First-principles data

crystal	functional	ΔE (vs. Pmmm phase) [meV per atom]
D03 Cu3Al	SevenNet-0 (machine-learned potential)	-7.59